When SiHI2(ads) → SiHI(ads) + I(ads) on CoSi2(110) with mixed Co/Si termination is calculated with harmonic transition-state theory on optB88-vdW//rev-vdW-DF2 (remark: the same calculation in rev-vdW-DF2 missed its lab check on barriers), the lg(k_fwd/s⁻¹) at 200 °C is 11.7, the lg(k_fwd/s⁻¹) at 300 °C is 11.8, the lg(k_fwd/s⁻¹) at 400 °C is 11.9 and the log10 of the reverse reaction rate per site in s⁻¹ at unit coverages and 300 °C is 10.2.
We ran r2SCAN on a Zn atom (bonded to 4 O; 2.46 Å from the defect) at an O vacancy holding two H (charge +2; as one H on metal and a hydroxyl; the missing O was bonded to 1 Ga and 3 Zn; nearest metals Ga at 1.8 Å, Zn at 1.9 Å, Zn at 2.5 Å, Ga at 3.2 Å and Zn at 3.2 Å) in amorphous Ga-Zn oxide (Ga:Zn = 1:5) (remark: such values missed their lab check; a learned potential made the glass) and found that its QCC C_Q for Zn-67 is -27.5 MHz and its η (EFG) is 0.57.
We ran HSE06 on r2SCAN geometries on V_As at the As core of the perfect 60° dislocation in gallium(III) arsenide (GaAs) (F-43m) (Burgers vector 1/2⟨110⟩, line along ⟨110⟩, glide plane (111), core structure: glide set, with a 5/7 ring and a single period, one defect per 16.0 Å of line) (remark: the same calculation in r2SCAN missed its lab check in Si; includes the potential of a charged line, which depends on the cell) and found that its Eb to the dislocation (Eb > 0 attractive), EF − E_VBM = 0.17 eV is 2.37 eV and its Eb to the dislocation (Eb > 0 attractive), EF − E_VBM = 1.08 eV is 2.79 eV.
When gaseous SeMe(NiPr2) (name: (diisopropylamido)(methyl)selenium) is calculated with B2GP-PLYP-D3(BJ)//ωB97X-D3(BJ) (remark: not checked against measurements), the vertical ionization energy is 7.78 eV, the adiabatic EA (anion relaxes to weakly associated fragments) is 0.13 eV and the vertical detachment energy of the anion (weakly bound fragments) is 2.07 eV.